Relaxed structures from a DFT study of a regular Ga-O bond near the interface of Al2SiO5 on GaN(0001)

They can include metastable forms and reference structures, such as a clean host or a free molecule. Learned potentials proposed many of the starting structures, and made any amorphous part.

A reaction's end (Al30Ga75H6N75O76Si15), relaxed in HSE06:
277
Lattice="11.4785 0 0 -0.4415 11.47 0 0.5053 -0.5656 23.5528" pbc="T T T"
N 3.582 0.925 0.04
N 0.465 1.663 0.076
N 2.689 3.965 0.1
N 8.068 5.55 0.085
N 10.279 7.844 0.076
N 7.231 8.599 0.051
N 0.99 10.135 0.053
N 9.376 10.87 0.084
Ga 8.454 0.724 0.498
Ga 5.38 1.492 0.501
Ga 3.629 7.532 0.539
Ga 10.679 3.005 0.65
Ga 7.566 3.731 0.551
Ga 4.502 4.516 0.589
Ga 1.412 5.299 0.634
Ga 9.868 6.004 0.619
Ga 6.687 6.822 0.629
Ga 5.844 9.829 0.564
Ga 2.814 10.556 0.598
Ga 2.241 2.193 0.699
Ga 0.583 8.33 0.664
Ga 8.929 9.08 0.726
Ga -0.337 11.378 0.725
N 8.47 0.69 2.481
N 5.398 1.446 2.481
N 7.598 3.741 2.518
N 3.616 7.563 2.536
N 5.847 9.881 2.53
N 2.293 2.194 2.621
N 10.688 2.982 2.595
N 4.51 4.5 2.558
N 1.426 5.298 2.585
N 9.824 6.041 2.575
N 6.721 6.811 2.585
N 0.561 8.335 2.594
N 8.945 9.101 2.641
N 2.758 10.619 2.558
N -0.346 11.38 2.64
Ga 6.715 0.188 3.169
Ga 3.647 0.926 3.197
Ga 0.528 1.703 3.249
Ga 8.91 2.469 3.174
Ga 5.833 3.23 3.163
Ga 2.751 4 3.195
Ga 11.143 4.769 3.215
Ga 8.044 5.527 3.182
Ga 4.945 6.29 3.173
Ga 1.885 7.064 3.234
Ga 10.273 7.819 3.231
Ga 7.155 8.594 3.205
Ga 4.081 9.341 3.177
Ga 1.005 10.117 3.236
Ga 9.349 10.899 3.225
N 6.725 0.186 5.131
N 8.928 2.468 5.13
N 5.839 3.234 5.122
N 8.05 5.529 5.14
N 4.951 6.295 5.133
N 4.078 9.356 5.141
N 3.639 0.935 5.155
N 0.543 1.701 5.194
N 2.749 3.995 5.153
N 11.148 4.765 5.16
N 1.874 7.069 5.178
N 10.272 7.835 5.176
N 7.16 8.598 5.158
N 0.994 10.126 5.182
N 9.368 10.895 5.169
Ga 11.579 -0.086 5.821
Ga 8.487 0.695 5.79
Ga 5.399 1.46 5.776
Ga 2.318 2.215 5.803
Ga 10.691 2.983 5.782
Ga 7.603 3.741 5.764
Ga 4.517 4.514 5.769
Ga 1.439 5.278 5.788
Ga 9.82 6.043 5.771
Ga 6.713 6.805 5.766
Ga 3.649 7.574 5.792
Ga 0.56 8.347 5.822
Ga 8.928 9.104 5.792
Ga 5.835 9.871 5.787
Ga 2.762 10.623 5.815
N 8.504 0.696 7.738
N 5.394 1.471 7.724
N 10.705 2.986 7.733
N 7.61 3.739 7.718
N 4.514 4.518 7.722
N 1.448 5.286 7.734
N 9.834 6.048 7.712
N 6.712 6.805 7.718
N 3.654 7.574 7.737
N 8.936 9.101 7.745
N 5.834 9.877 7.742
N 11.575 -0.089 7.783
N 2.318 2.212 7.771
N 0.574 8.367 7.774
N 2.756 10.623 7.779
Ga 6.726 0.204 8.341
Ga 11.161 4.774 8.338
Ga 8.058 5.539 8.303
Ga 3.652 0.931 8.399
Ga 0.537 1.702 8.374
Ga 8.945 2.481 8.369
Ga 5.833 3.256 8.362
Ga 2.762 4.013 8.382
Ga 4.95 6.29 8.393
Ga 1.898 7.071 8.38
Ga 10.281 7.831 8.355
Ga 7.162 8.588 8.358
Ga 4.077 9.338 8.423
Ga 9.358 10.877 8.412
Ga 0.998 10.147 8.462
N 8.081 5.55 10.231
N 6.726 0.236 10.265
N 0.527 1.698 10.334
N 8.97 2.499 10.333
N 5.831 3.276 10.312
N 11.182 4.78 10.283
N 1.907 7.075 10.312
N 10.316 7.817 10.293
N 7.153 8.576 10.302
N 3.657 0.927 10.366
N 2.751 4.016 10.352
N 4.943 6.27 10.351
N 4.078 9.314 10.377
N 9.322 10.869 10.387
N 0.987 10.185 10.474
Ga 9.836 6.045 10.842
Ga 5.419 1.476 10.932
Ga 2.306 2.213 10.871
Ga 10.735 3.025 10.931
Ga 7.617 3.796 10.863
Ga 1.447 5.32 10.937
Ga 6.725 6.782 10.878
Ga 0.588 8.338 10.936
Ga 5.854 9.895 10.894
Ga 11.495 -0.048 11.029
Ga 8.456 0.721 10.956
Ga 4.51 4.518 11.036
Ga 8.925 9.031 10.988
Ga 3.647 7.537 11.103
Ga 2.822 10.61 11.105
H 9.069 8.702 12.476
O 5.99 10.351 12.608
O 2.274 2.067 12.732
O 7.618 3.808 12.716
O 9.789 5.649 12.691
O 6.823 6.378 12.66
O 0.956 8.236 12.747
O 8.342 1.048 12.83
O 5.471 1.829 12.797
O 11.251 3.223 12.785
O 1.209 5.522 12.834
O 11.083 0.409 12.884
O 4.165 4.175 12.907
O 3.577 7.115 12.886
O 3.287 10.513 12.882
Al 7.127 2.246 13.421
Al 11.186 4.874 13.449
Al 0.645 1.796 13.483
Al 8.186 5.45 13.504
Al 3.886 2.251 13.594
Al 2.174 6.69 13.792
Al 9.517 0.158 13.886
O 8.126 10.079 13.999
H 9.611 2.739 14.063
Si 6.443 10.07 14.088
Si 0.555 8.852 14.183
Al 6.346 7.057 14.253
Si 4.279 4.78 14.438
Si 2.869 10.835 14.384
O 8.121 7.096 14.55
O 10.5 8.928 14.486
O 1.341 10.232 14.456
O 5.905 8.65 14.604
O 3.467 0.933 14.679
H 9.771 2.383 14.691
O 5.549 5.626 14.836
Al 8.843 8.655 14.852
O 8.601 4.616 14.982
O 7.16 2.355 15.098
O 4.114 3.265 15.122
O 2.942 5.512 15.085
O 1.157 7.563 15.067
O 6.493 -0.303 15.174
O 0.753 1.714 15.161
O 11.138 5.299 15.212
O 9.758 0.532 15.535
O 3.557 10.301 15.835
Si 9.73 4.819 16.029
Al 0.089 6.782 16.423
O 8.593 9.186 16.442
Al 5.614 -0.392 16.648
Al 1.06 0.855 16.567
Si 6.708 2.411 16.588
Al 3.673 2.371 16.703
O 5.333 1.499 16.831
O 10.099 3.455 16.842
O 1.716 3.522 16.948
O 0.782 10.61 16.895
Al 2.747 5.02 16.953
O 9.715 6.169 16.968
Al 9.461 1.119 17.07
O 6.602 3.85 17.244
O 2.693 1.001 17.294
O 1.456 6.193 17.398
O 11.175 8.186 17.384
Al 2.658 10.657 17.384
O 7.791 1.567 17.556
Al 11.659 3.26 17.677
O 3.987 3.858 17.722
O 3.885 6.591 17.692
O 6.705 6.758 17.758
O 6.535 10.104 17.788
O 11.258 1.375 17.871
Si 8.131 9.638 17.86
Si 0.418 9.44 17.971
Al 8.428 6.709 18.238
O 2.043 9.059 18.179
O 4.216 10.801 18.208
O 9.376 -0.35 18.278
Al 2.413 7.32 18.438
Si 5.307 6.875 18.53
Al 5.53 4.055 18.594
O 8.441 8.402 18.857
O 11.316 4.07 19.179
Al 5.426 10.039 19.223
O 11.279 10.199 19.22
Al 10.77 0.135 19.285
O 8.832 5.287 19.267
O 4.953 8.284 19.275
Al 7.523 1.725 19.42
O 9.153 2.525 19.492
O 5.353 5.559 19.552
O 6.175 2.803 19.653
Si 9.762 4.07 19.667
O 7.092 0.072 19.987
O 2.066 6.955 20.042
O 10.686 0.894 20.92
O 5.343 10.005 21.079
O 1.74 -0.374 21.324
O 1.414 2.564 21.329
O 10.121 3.817 21.3
O 2.317 4.721 21.317
O 9.389 7.287 21.32
O 7.647 1.976 21.361
O 4.597 2.61 21.435
O 6.342 7.479 21.355
O 2.916 9.033 21.377
O 8.027 9.832 21.353
Al 9.426 2.145 21.536
Si 6.225 2.931 21.529
O 6.677 4.472 21.509
Al 5.647 5.864 21.515
O 0.306 6.034 21.488
Si 2.393 6.353 21.495
O 4.033 6.672 21.512
Al 4.595 8.423 21.542
O 0.224 8.649 21.471
Si 6.746 10.782 21.485
Al 0.458 4.228 21.581
Al 7.922 8.116 21.703
Al 0.831 0.99 21.778
Al 3.041 3.207 21.809
Si 1.513 9.589 21.833
Si 10.874 7.314 21.875
H 4.035 0.365 22.574
H 8.536 4.998 22.619
H 9.887 10.225 22.62
N 7.172 -0.349 23.255
N 9.46 1.931 23.433
N 6.307 2.69 23.43
N 2.308 6.522 23.378
N 11.685 4.171 23.523
N 5.466 5.714 23.539
N 4.624 8.737 23.503

A reaction's end (Al30Ga75H6N75O76Si15), relaxed in HSE06:
277
Lattice="11.4785 0 0 -0.4415 11.47 0 0.5053 -0.5656 23.5528" pbc="T T T"
N 3.566 0.913 0.03
N 0.981 10.126 0.048
N 0.448 1.657 0.074
N 2.672 3.954 0.084
N 8.047 5.543 0.089
N 10.267 7.838 0.071
N 7.215 8.59 0.051
N 9.363 10.86 0.084
Ga 8.438 0.709 0.508
Ga 5.362 1.478 0.496
Ga 3.618 7.524 0.531
Ga 10.661 3.002 0.64
Ga 7.542 3.724 0.553
Ga 4.48 4.505 0.581
Ga 1.391 5.284 0.619
Ga 9.856 5.991 0.601
Ga 6.671 6.814 0.628
Ga 5.828 9.82 0.559
Ga 2.803 10.545 0.59
Ga 2.226 2.184 0.689
Ga 0.57 8.321 0.657
Ga 8.916 9.069 0.721
Ga -0.35 11.368 0.717
N 8.447 0.678 2.482
N 5.372 1.437 2.471
N 7.57 3.735 2.515
N 4.483 4.496 2.547
N 3.594 7.556 2.527
N 5.824 9.871 2.522
N 2.272 2.188 2.61
N 10.666 2.976 2.586
N 1.404 5.291 2.572
N 9.805 6.035 2.559
N 6.696 6.807 2.58
N 0.543 8.328 2.587
N 8.924 9.091 2.633
N 2.739 10.612 2.55
N -0.364 11.371 2.63
Ga 5.802 3.222 3.148
Ga 6.686 0.178 3.157
Ga 3.621 0.919 3.19
Ga 0.506 1.696 3.236
Ga 8.886 2.462 3.159
Ga 2.725 3.994 3.185
Ga 11.121 4.764 3.2
Ga 8.024 5.525 3.163
Ga 4.921 6.284 3.166
Ga 1.864 7.056 3.224
Ga 10.254 7.81 3.221
Ga 7.133 8.589 3.198
Ga 4.058 9.333 3.17
Ga 0.986 10.11 3.229
Ga 9.332 10.887 3.211
N 6.684 0.177 5.112
N 3.606 0.931 5.146
N 8.893 2.461 5.114
N 5.796 3.229 5.101
N 2.717 3.991 5.141
N 11.121 4.762 5.144
N 8.025 5.534 5.115
N 4.922 6.292 5.126
N 7.135 8.596 5.149
N 4.047 9.35 5.134
N 9.347 10.884 5.149
N 0.516 1.696 5.179
N 1.848 7.064 5.17
N 10.249 7.831 5.166
N 0.969 10.122 5.175
Ga 8.452 0.672 5.747
Ga 7.56 3.749 5.715
Ga 11.551 -0.089 5.809
Ga 5.366 1.456 5.763
Ga 2.288 2.213 5.795
Ga 10.663 2.978 5.755
Ga 4.481 4.512 5.758
Ga 1.41 5.274 5.777
Ga 9.794 6.039 5.753
Ga 6.686 6.803 5.752
Ga 3.62 7.57 5.789
Ga 0.535 8.345 5.815
Ga 8.904 9.099 5.781
Ga 5.803 9.863 5.777
Ga 2.735 10.621 5.81
N 8.456 0.654 7.681
N 5.356 1.468 7.711
N 10.658 2.98 7.702
N 7.546 3.761 7.651
N 4.467 4.521 7.712
N 1.413 5.284 7.723
N 9.807 6.048 7.693
N 6.684 6.805 7.703
N 3.621 7.574 7.737
N 8.91 9.1 7.735
N 5.795 9.864 7.731
N 11.543 -0.085 7.772
N 2.281 2.217 7.764
N 0.548 8.37 7.769
N 2.727 10.627 7.774
Ga 8.854 2.462 8.234
Ga 6.684 0.191 8.321
Ga 5.791 3.259 8.333
Ga 11.127 4.768 8.313
Ga 8.03 5.536 8.278
Ga 10.253 7.83 8.341
Ga 7.135 8.586 8.345
Ga 3.613 0.937 8.398
Ga 0.498 1.708 8.358
Ga 2.721 4.015 8.386
Ga 4.925 6.289 8.379
Ga 1.864 7.066 8.375
Ga 4.042 9.339 8.422
Ga 9.329 10.878 8.4
Ga 0.968 10.157 8.455
N 8.792 2.453 10.126
N 6.666 0.212 10.248
N 8.068 5.545 10.207
N 0.47 1.732 10.326
N 5.774 3.283 10.283
N 11.146 4.753 10.261
N 4.929 6.272 10.338
N 1.872 7.068 10.311
N 10.295 7.82 10.277
N 7.134 8.574 10.286
N 3.609 0.945 10.368
N 2.706 4.026 10.368
N 4.042 9.319 10.385
N 9.302 10.882 10.39
N 0.96 10.215 10.465
Ga 10.539 2.988 10.769
Ga 7.569 3.789 10.803
Ga 9.829 6.039 10.823
Ga 8.4 0.722 10.9
Ga 5.386 1.483 10.904
Ga 2.25 2.226 10.891
Ga 6.717 6.778 10.864
Ga 0.563 8.36 10.912
Ga 5.827 9.881 10.892
Ga 11.473 -0.01 11.04
Ga 4.475 4.525 11.018
Ga 1.389 5.319 10.952
Ga 8.904 9.034 10.979
Ga 3.624 7.533 11.078
Ga 2.795 10.626 11.116
H 9.862 2.909 12.174
H 9.071 8.696 12.467
O 6.894 6.411 12.647
O 6.074 10.298 12.606
O 7.596 3.839 12.667
O 9.86 5.692 12.672
O 1 8.343 12.7
O 8.353 1.075 12.789
O 5.501 1.836 12.771
O 2.292 2.061 12.77
O 11.14 0.478 12.919
O 4.181 4.187 12.905
O 1.197 5.581 12.872
O 3.637 7.12 12.866
O 3.316 10.624 12.895
H 10.586 3.061 13.056
Al 7.154 2.275 13.392
Al 8.255 5.434 13.465
Al 3.938 2.269 13.577
O 11.375 3.299 13.641
Al 0.774 1.723 13.695
Al 11.189 5.057 13.655
Al 2.285 6.662 13.803
Al 9.539 0.225 13.852
O 8.235 10.1 14.006
Si 6.543 10.067 14.088
Al 6.43 7.059 14.247
Si 0.656 8.9 14.157
Si 4.349 4.777 14.441
Si 2.925 10.89 14.421
O 10.614 8.816 14.54
O 1.392 10.292 14.488
O 8.199 7.053 14.558
O 6.024 8.652 14.64
O 3.602 0.985 14.752
O 8.929 4.531 14.819
O 5.616 5.633 14.819
Al 8.929 8.627 14.849
O 1.375 7.655 15.033
O 7.222 2.43 15.068
O 4.226 3.264 15.104
O 2.998 5.481 15.097
O 6.574 -0.297 15.158
O 1.006 1.53 15.317
O 9.769 0.809 15.425
O 11.177 5.567 15.375
O 3.618 10.316 15.852
Si 9.749 4.922 16.103
Al 0.328 6.937 16.364
O 8.669 9.237 16.411
Al 3.869 2.268 16.621
Si 6.818 2.429 16.573
Al 5.274 11.039 16.647
Al 1.212 0.96 16.84
O 5.484 1.462 16.824
O 10.128 3.572 16.939
Al 9.546 1.168 17.036
Al 2.764 4.975 16.991
O 9.461 6.192 17.026
O 0.882 10.684 17.016
O 1.633 3.579 17.069
O 6.656 3.858 17.245
O 2.87 1.032 17.426
O 1.532 6.237 17.416
O 11.239 8.232 17.352
Al 2.743 10.657 17.428
O 7.891 1.603 17.553
O 4.03 3.797 17.653
O 3.91 6.559 17.723
Al 11.618 3.355 17.834
O 6.677 6.775 17.8
Si 8.182 9.645 17.831
O 6.581 10.085 17.76
O 11.279 1.429 17.972
Si 0.473 9.463 18.017
O 9.425 -0.334 18.222
O 2.095 9.061 18.224
O 4.303 10.781 18.212
Al 8.368 6.709 18.315
Al 2.478 7.33 18.486
Al 5.545 4.029 18.577
Si 5.298 6.854 18.579
O 8.444 8.43 18.854
Al 5.493 10.018 19.228
Al 10.754 0.119 19.319
O 4.93 8.273 19.31
O 11.26 10.177 19.252
Al 7.533 1.709 19.414
O 11.284 4.119 19.37
O 8.765 5.315 19.39
O 9.132 2.551 19.556
O 6.172 2.77 19.639
O 5.341 5.516 19.569
Si 9.687 4.104 19.784
O 7.141 0.033 19.957
O 2.056 6.961 20.068
O 10.654 0.88 20.945
O 5.371 9.998 21.079
O 1.721 -0.377 21.321
O 1.393 2.549 21.306
O 2.306 4.709 21.297
O 9.387 7.3 21.316
O 6.349 7.453 21.34
O 7.606 1.914 21.374
O 4.576 2.585 21.419
O 10.036 3.819 21.401
O 2.923 9.059 21.368
O 8.043 9.828 21.371
Si 6.201 2.899 21.531
Al 0.424 4.219 21.519
O 6.665 4.437 21.511
Al 5.644 5.84 21.524
O 0.288 6.026 21.49
Si 2.39 6.334 21.508
O 4.031 6.663 21.511
Al 4.591 8.419 21.524
O 0.23 8.639 21.468
Si 6.765 10.784 21.49
Al 9.387 2.126 21.565
Al 7.916 8.111 21.712
Al 0.811 0.984 21.783
Al 3.02 3.191 21.794
Si 1.511 9.587 21.829
Si 10.869 7.312 21.873
H 4.019 0.353 22.564
H 8.515 4.982 22.624
H 9.864 10.218 22.62
N 7.163 -0.36 23.26
N 6.283 2.675 23.429
N 2.297 6.511 23.372
N 9.433 1.915 23.451
N 11.673 4.16 23.501
N 5.453 5.702 23.534
N 4.613 8.726 23.491

A reaction's end (Al30Ga75H6N75O76Si15), relaxed in r2SCAN:
277
Lattice="11.4785 0 0 -0.4415 11.47 0 0.5053 -0.5656 23.5528" pbc="T T T"
N 3.588 0.923 0.03
N 7.238 8.604 0.035
N 0.996 10.134 0.04
N 0.47 1.663 0.067
N 2.695 3.965 0.088
N 8.075 5.553 0.074
N 10.284 7.845 0.063
N 9.383 10.872 0.075
Ga 8.459 0.725 0.496
Ga 5.385 1.494 0.498
Ga 7.571 3.734 0.549
Ga 3.637 7.532 0.537
Ga 10.686 3.004 0.649
Ga 4.507 4.518 0.584
Ga 1.417 5.297 0.631
Ga 9.876 6.004 0.611
Ga 6.695 6.826 0.62
Ga 5.849 9.83 0.559
Ga 2.82 10.553 0.589
Ga 2.246 2.193 0.692
Ga 0.587 8.33 0.656
Ga 8.935 9.08 0.718
Ga -0.329 11.377 0.719
N 8.476 0.689 2.479
N 5.402 1.446 2.478
N 7.602 3.742 2.515
N 3.621 7.562 2.533
N 5.852 9.881 2.526
N 2.298 2.193 2.615
N 10.694 2.981 2.594
N 4.514 4.5 2.553
N 1.431 5.296 2.582
N 9.83 6.04 2.568
N 6.727 6.811 2.578
N 0.566 8.333 2.588
N 8.95 9.1 2.635
N 2.763 10.618 2.552
N -0.341 11.378 2.635
Ga 6.72 0.187 3.167
Ga 3.651 0.925 3.195
Ga 0.533 1.702 3.248
Ga 8.914 2.469 3.173
Ga 5.838 3.23 3.162
Ga 2.756 3.999 3.194
Ga 11.147 4.769 3.214
Ga 8.049 5.527 3.18
Ga 4.951 6.29 3.171
Ga 1.889 7.064 3.232
Ga 10.278 7.818 3.228
Ga 7.161 8.594 3.203
Ga 4.085 9.341 3.175
Ga 1.01 10.115 3.234
Ga 9.354 10.898 3.222
N 6.729 0.185 5.13
N 8.932 2.467 5.13
N 5.843 3.234 5.122
N 8.055 5.528 5.139
N 4.955 6.294 5.131
N 4.081 9.354 5.14
N 3.642 0.933 5.153
N 0.547 1.698 5.194
N 2.753 3.993 5.152
N 11.152 4.764 5.16
N 1.878 7.067 5.177
N 10.276 7.833 5.175
N 7.165 8.596 5.157
N 0.998 10.123 5.181
N 9.372 10.892 5.168
Ga 11.582 -0.088 5.824
Ga 8.492 0.693 5.791
Ga 5.403 1.459 5.776
Ga 2.322 2.212 5.805
Ga 10.695 2.981 5.785
Ga 7.606 3.74 5.765
Ga 4.52 4.513 5.77
Ga 1.442 5.276 5.792
Ga 9.824 6.042 5.774
Ga 6.717 6.803 5.768
Ga 3.653 7.572 5.793
Ga 0.564 8.345 5.825
Ga 8.933 9.102 5.794
Ga 5.838 9.87 5.787
Ga 2.765 10.621 5.816
N 8.509 0.693 7.741
N 5.396 1.468 7.725
N 10.708 2.983 7.736
N 7.613 3.737 7.721
N 4.516 4.516 7.724
N 1.45 5.283 7.739
N 9.838 6.046 7.716
N 6.715 6.801 7.721
N 3.656 7.571 7.739
N 8.94 9.097 7.749
N 5.837 9.874 7.743
N 11.578 -0.094 7.787
N 2.32 2.209 7.774
N 0.577 8.363 7.779
N 2.758 10.62 7.781
Ga 6.729 0.201 8.343
Ga 11.164 4.772 8.346
Ga 8.061 5.537 8.311
Ga 3.655 0.926 8.403
Ga 0.539 1.698 8.38
Ga 8.948 2.478 8.374
Ga 5.835 3.254 8.365
Ga 2.765 4.011 8.387
Ga 4.953 6.287 8.398
Ga 1.901 7.067 8.389
Ga 10.284 7.828 8.365
Ga 7.165 8.585 8.363
Ga 4.08 9.334 8.426
Ga 9.36 10.872 8.42
Ga 1.001 10.143 8.469
N 8.083 5.549 10.24
N 6.728 0.233 10.267
N 0.527 1.692 10.34
N 8.969 2.494 10.339
N 5.831 3.272 10.316
N 11.183 4.777 10.292
N 1.911 7.071 10.323
N 10.318 7.815 10.305
N 7.156 8.573 10.306
N 3.657 0.92 10.371
N 2.754 4.013 10.359
N 4.944 6.268 10.357
N 4.081 9.31 10.38
N 9.323 10.861 10.398
N 0.99 10.179 10.486
Ga 5.419 1.47 10.935
Ga 2.308 2.209 10.875
Ga 10.735 3.019 10.937
Ga 7.617 3.794 10.867
Ga 1.45 5.315 10.948
Ga 9.838 6.042 10.858
Ga 6.724 6.781 10.888
Ga 0.592 8.332 10.948
Ga 5.856 9.891 10.896
Ga 11.496 -0.056 11.041
Ga 8.457 0.714 10.965
Ga 4.514 4.516 11.045
Ga 8.924 9.025 11.006
Ga 3.653 7.537 11.116
Ga 2.826 10.603 11.115
H 9.051 8.685 12.487
O 5.992 10.355 12.608
O 2.276 2.064 12.736
O 7.615 3.81 12.721
O 9.789 5.649 12.71
O 6.811 6.38 12.672
O 8.343 1.044 12.838
O 5.467 1.82 12.8
O 11.252 3.215 12.789
O 1.214 5.517 12.848
O 0.963 8.222 12.763
O 11.085 0.399 12.897
O 4.168 4.176 12.914
O 3.587 7.118 12.902
O 3.301 10.481 12.889
Al 7.122 2.242 13.418
Al 0.649 1.789 13.486
Al 11.189 4.864 13.459
Al 8.177 5.45 13.516
Al 3.887 2.248 13.603
Al 2.169 6.702 13.8
Al 9.517 0.152 13.9
O 8.115 10.081 14.016
H 9.586 2.763 14.062
Si 6.429 10.077 14.095
Si 0.547 8.856 14.193
Al 6.334 7.062 14.269
Si 4.275 4.782 14.448
Si 2.872 10.823 14.388
O 10.488 8.948 14.484
O 1.332 10.241 14.451
O 8.114 7.097 14.566
O 5.889 8.658 14.619
O 3.469 0.922 14.676
H 9.753 2.389 14.675
O 5.547 5.624 14.857
Al 8.835 8.658 14.863
O 8.573 4.611 14.999
O 7.139 2.364 15.093
O 4.097 3.267 15.132
O 2.937 5.523 15.093
O 1.138 7.564 15.086
O 6.469 -0.283 15.167
O 0.751 1.723 15.168
O 11.133 5.263 15.229
O 9.759 0.549 15.548
O 3.546 10.288 15.847
Si 9.713 4.791 16.038
Al 11.551 6.765 16.441
O 8.607 9.191 16.456
Al 1.032 0.822 16.557
Si 6.677 2.425 16.582
Al 5.601 -0.378 16.653
Al 3.625 2.387 16.724
O 5.301 1.515 16.835
O 10.081 3.402 16.836
O 1.735 3.519 16.94
O 0.749 10.581 16.883
Al 2.755 5.037 16.958
O 9.711 6.145 16.98
Al 9.461 1.205 17.065
O 6.594 3.873 17.23
O 2.663 0.987 17.292
O 1.449 6.188 17.409
O 11.15 8.162 17.414
Al 2.643 10.65 17.394
O 7.764 1.574 17.541
Al 11.673 3.248 17.67
O 3.982 3.873 17.741
O 3.883 6.606 17.685
O 6.704 6.781 17.737
O 6.521 10.118 17.774
O 11.271 1.378 17.877
Si 8.125 9.666 17.864
Si 0.391 9.428 17.983
Al 8.423 6.726 18.241
O 2.025 9.06 18.193
O 4.199 10.813 18.219
O 9.357 -0.316 18.278
Al 2.406 7.325 18.44
Si 5.309 6.893 18.52
Al 5.535 4.068 18.592
O 8.423 8.425 18.869
O 11.306 4.089 19.151
Al 5.422 10.059 19.224
O 11.253 10.196 19.228
Al 10.755 0.143 19.282
O 8.809 5.292 19.271
O 4.95 8.298 19.277
Al 7.524 1.724 19.399
O 9.154 2.526 19.457
O 5.365 5.575 19.546
O 6.182 2.81 19.643
Si 9.753 4.075 19.655
O 7.08 0.076 19.97
O 2.065 6.956 20.044
O 10.681 0.896 20.921
O 5.346 10.015 21.085
O 1.746 -0.372 21.305
O 7.656 1.97 21.349
O 1.413 2.563 21.311
O 10.119 3.81 21.287
O 2.326 4.72 21.305
O 9.39 7.289 21.299
O 6.353 7.487 21.338
O 8.039 9.852 21.341
O 4.603 2.598 21.424
O 2.925 9.037 21.358
Al 9.429 2.14 21.54
Si 6.232 2.928 21.52
O 6.691 4.471 21.499
Al 5.664 5.867 21.501
O 0.287 6.021 21.47
Si 2.413 6.349 21.49
O 4.047 6.673 21.501
Al 4.604 8.427 21.526
O 0.23 8.645 21.453
Si 6.751 10.796 21.48
Al 0.458 4.226 21.569
Al 7.93 8.131 21.682
Al 0.832 0.988 21.768
Al 3.046 3.2 21.795
Si 1.519 9.589 21.816
Si 10.874 7.311 21.859
H 4.044 0.362 22.562
H 8.544 5 22.607
H 9.894 10.229 22.609
N 7.177 -0.344 23.253
N 9.466 1.933 23.433
N 6.313 2.691 23.423
N 2.314 6.52 23.369
N 11.692 4.168 23.512
N 5.474 5.715 23.528
N 4.63 8.734 23.492
